Computed values

Formula  Symmetry  Functional  Result
NiUF6  R-3  r2SCAN+rVV10  density 6.09 g/cm³; cohesive energy 5.33 eV/atom
CsCu2NiF9  Cmmm  DFT (r2SCAN)  density 4.63 g/cm³; energy above competing phases 3 meV/atom; cohesive energy 3.70 eV/atom; states at Fermi level 0.50 per eV per atom